Computed values

We ran HISS on Mg7Se3Te4 (R3m, No. 160) and found that its calculated direct gap E_g,dir is 2.981 eV.
When Ge3SeTe2 (C2/c, No. 15) is calculated with HSE06, the calculated direct gap E_g,dir is 0.510 eV.
We ran GW (G₀W₀@HSE06) on AsCd2P3Si2 (C2, No. 5) and found that its calculated direct gap E_g,dir is 1.990 eV.
When CsRbScInO4 (P2/m) is calculated with DD-RSH-CAM, the calculated direct gap E_g,dir is 5.759 eV.